Calculated properties

glassy In2O3, In atom (bonded to 5 O; 3.63 Å from the defect) at an O vacancy holding two H (charge 0; as two H on metals; the missing O was bonded to 4 In; nearest metals In at 2.0 Å, In at 2.2 Å, In at 2.3 Å, In at 2.6 Å and In at 3.7 Å) by HSE06 on r²SCAN geometries (remark: such values missed their lab check, which had only other elements; a learned potential made the glass) → quadrupole coupling C_Q of ¹¹⁵In -146 MHz
amorphous phase of In-Ga-Zn-O with 4:1:1 cation stoichiometry, In atom (bonded to 5 O; 3.50 Å from the defect) at an O vacancy holding one H (charge +1; as H on metal; the missing O was bonded to 4 In; nearest metals In at 2.0 Å, In at 2.1 Å, In at 2.2 Å, In at 2.8 Å and In at 3.7 Å) by r2SCAN (remark: such values missed their lab check, which had only other elements; a learned potential made the glass) → quadrupole coupling C_Q of ¹¹⁵In 158 MHz, field-gradient asymmetry η 0.71
a-InGaZnO4 model prepared by cooling at 270 K/ps, In atom (bonded to 6 O at 2.15 to 2.27 Å), no defects, quench #4 by r²SCAN with semicore states (remark: such values missed their lab check, which had only other elements; a learned potential made the glass) → quadrupole coupling C_Q of ¹¹⁵In 169 MHz
amorphous phase of In-Ga-Zn-O with 5:1:6 cation stoichiometry, In atom (bonded to 6 O; 2.60 Å from the defect) at interstitial H (charge +1; as a hydroxyl; nearest metals Zn at 2.5 Å, Zn at 2.6 Å, In at 2.6 Å, In at 2.6 Å and In at 2.8 Å) by r2SCAN (remark: such values missed their lab check, which had only other elements; a learned potential made the glass; the sign means little, as η is near 1) → quadrupole coupling C_Q of ¹¹⁵In 152 MHz, field-gradient asymmetry η 0.93
amorphous phase of In-Ga-Zn-O with 2:2:1 cation stoichiometry, In atom (bonded to 6 O at 2.09 to 2.44 Å), no defects, quench #7 by r²SCAN with semicore states (remark: such values missed their lab check, which had only other elements; a learned potential made the glass) → quadrupole coupling C_Q of ¹¹⁵In -263 MHz
amorphous In-Ga oxide (In:Ga = 3:1), In atom (bonded to 6 O at 2.15 to 2.34 Å), defect-free, quenched sample 4 by HSE06 on r²SCAN geometries (remark: such values missed their lab check, which had only other elements; a learned potential made the glass) → quadrupole coupling C_Q of ¹¹⁵In -172 MHz
amorphous phase of In-Ga-Zn-O with 1:3:6 cation stoichiometry, In atom (bonded to 6 O at 2.07 to 2.30 Å), no defects, quench #2 by r2SCAN (remark: such values missed their lab check, which had only other elements; a learned potential made the glass) → quadrupole coupling C_Q of ¹¹⁵In 256 MHz, field-gradient asymmetry η 0.51
indium zinc oxide (amorphous, 1 In per 1 Zn), In atom (bonded to 5 O at 2.05 to 2.59 Å), no defects, quench #2 by LAK on r²SCAN geometries (remark: such values missed their lab check, which had only other elements; a learned potential made the glass) → quadrupole coupling C_Q of ¹¹⁵In -200 MHz
indium zinc oxide (amorphous, 1 In per 2 Zn), In atom (bonded to 5 O; 2.92 Å from the defect) at interstitial H (charge +1; as a hydroxyl; nearest metals Zn at 2.5 Å, Zn at 2.5 Å, In at 2.7 Å, In at 2.9 Å and Zn at 3.1 Å) by HSE06 on r²SCAN geometries (remark: such values missed their lab check, which had only other elements; a learned potential made the glass; includes a lasting rearrangement of the glass; the sign means little, as η is near 1) → quadrupole coupling C_Q of ¹¹⁵In 91 MHz
amorphous phase of In-Ga-Zn-O with 1:3:2 cation stoichiometry, In atom (bonded to 5 O at 2.09 to 2.19 Å), no defects, quench #3 by r²SCAN with semicore states (remark: such values missed their lab check, which had only other elements; a learned potential made the glass) → quadrupole coupling C_Q of ¹¹⁵In 167 MHz
amorphous In-Ga-Zn oxide (In:Ga:Zn = 3:1:2), In atom (bonded to 5 O and 1 H; to 6 O without the defect; 2.35 Å from the defect) at an O vacancy holding one H (charge -1; as H on metal; the missing O was bonded to 2 In and 1 Ga; nearest metals Ga at 1.8 Å, In at 2.2 Å, In at 2.4 Å, Ga at 3.4 Å and Zn at 3.5 Å) by HSE06 on r²SCAN geometries (remark: such values missed their lab check, which had only other elements; a learned potential made the glass; it may ionize in a larger cell; metals trap two of the electrons, and in HSE06 such forms are almost never as stable as charge +1) → quadrupole coupling C_Q of ¹¹⁵In -236 MHz
amorphous phase of In-Ga-Zn-O with 2:1:2 cation stoichiometry, In atom (bonded to 6 O; 3.41 Å from the defect) at interstitial H (charge +1; as a hydroxyl; nearest metals In at 2.6 Å, In at 2.7 Å, Zn at 2.7 Å, Zn at 2.8 Å and Zn at 3.0 Å) by HSE06 on r²SCAN geometries (remark: such values missed their lab check, which had only other elements; a learned potential made the glass) → quadrupole coupling C_Q of ¹¹⁵In 168 MHz
amorphous In-Zn oxide (In:Zn = 2:1), In atom (bonded to 6 O at 2.03 to 2.32 Å), defect-free, quenched sample 1 by r²SCAN with semicore states (remark: such values missed their lab check, which had only other elements; a learned potential made the glass) → quadrupole coupling C_Q of ¹¹⁵In -258 MHz
indium zinc oxide (amorphous, 5 In per 1 Zn), In atom (neighbours O at 2.11, 2.13, 2.14, 2.19 and 2.24 Å; H at 1.92 Å; nearest metal In at 3.07 Å; 1.92 Å from the defect) at interstitial H (charge -1; as H on metal; nearest metals In at 1.9 Å, In at 1.9 Å, In at 2.1 Å, In at 3.0 Å and In at 3.2 Å) by r2SCAN (remark: such values missed their lab check, which had only other elements; a learned potential made the glass; usually not the lowest form at this charge) → quadrupole coupling C_Q of ¹¹⁵In 127 MHz, field-gradient asymmetry η 0.53
amorphous phase of In-Ga-Zn-O with 2:1:3 cation stoichiometry, In atom (bonded to 6 O at 2.05 to 2.38 Å), no defects, quench #1 by r²SCAN with semicore states (remark: such values missed their lab check, which had only other elements; a learned potential made the glass; the sign means little, as η is near 1) → quadrupole coupling C_Q of ¹¹⁵In -327 MHz
amorphous phase of In-Ga-Zn-O with 2:1:1 cation stoichiometry, In atom (bonded to 6 O at 2.03 to 2.22 Å), no defects, quench #3 by LAK on r²SCAN geometries (remark: such values missed their lab check, which had only other elements; a learned potential made the glass) → quadrupole coupling C_Q of ¹¹⁵In -117 MHz
amorphous phase of In-Ga-Zn-O with 3:1:1 cation stoichiometry, In atom (with a share of the trapped electrons; neighbours O at 2.11, 2.16, 2.26 and 2.28 Å; nearest metal In at 2.72 Å; 4.43 Å from the defect) at interstitial H (charge -1; as a hydroxyl; nearest metals Ga at 2.3 Å, In at 2.5 Å, In at 2.5 Å, In at 2.8 Å and Ga at 2.9 Å) by HSE06 on r²SCAN geometries (remark: such values missed their lab check, which had only other elements; a learned potential made the glass; it may ionize in a larger cell; metals trap two of the electrons, and in HSE06 such forms are almost never as stable as charge +1; includes a lasting rearrangement of the glass) → quadrupole coupling C_Q of ¹¹⁵In -304 MHz, field-gradient asymmetry η 0.54
amorphous phase of In-Ga-Zn-O with 4:2:3 cation stoichiometry, In atom (bonded to 6 O at 2.18 to 2.27 Å), no defects, quench #6 by HSE06 on r²SCAN geometries (remark: such values missed their lab check, which had only other elements; a learned potential made the glass) → quadrupole coupling C_Q of ¹¹⁵In 120 MHz
amorphous In-Zn oxide (In:Zn = 1:5), In atom (bonded to 5 O at 2.03 to 2.27 Å), defect-free, quenched sample 1 by r²SCAN with semicore states (remark: such values missed their lab check, which had only other elements; a learned potential made the glass) → quadrupole coupling C_Q of ¹¹⁵In -345 MHz
amorphous phase of In-Ga-Zn-O with 10:1:1 cation stoichiometry, In atom (bonded to 5 O at 2.00 to 2.17 Å), no defects, quench #1 by r2SCAN (remark: such values missed their lab check, which had only other elements; a learned potential made the glass; the sign means little, as η is near 1) → quadrupole coupling C_Q of ¹¹⁵In -197 MHz, field-gradient asymmetry η 0.93